Calculated properties

compound; space group; case; theory; remark; surface energy [J/m2]
ordered Ge0.5Si0.5O2(010) surface; Cmmm, no. 65; 12.3 Å film; DFT (PBE); -; 0.91
MgYAg; P-62m; (10-10) surface, 6.5 Å film; r2SCAN meta-GGA; -; 1.21
BN; F-43m; (110) surface, 3.8 Å film; revTPSS; -; 3.14
Heusler MnNi2Ge(110) surface; Fm-3m, no. 225; 6.2 Å film; DFT-LDA; doubtful: it includes the strain energy of another functional's geometry; 1.85
Cu3Au-type PtNi3(111) surface; -; 8.3 Å film; MACE-MPA-0 (machine-learned potential); -; 1.86
TiNbRu2 intermetallic; P4/mmm, no. 123; (110)-oriented surface, 8.6 Å film; revPBE; doubtful: it includes the strain energy of another functional's geometry; 2.01
orthorhombic rhodium germanide(001) surface; -; 9.7 Å film; CHGNet 0.3.0 (machine-learned potential); -; 0.79
chromium(II) selenide(11-20) surface; P6_3/mmc, no. 194; 3.7 Å film; PET-OMat-S (machine-learned potential); not the ground state; 0.21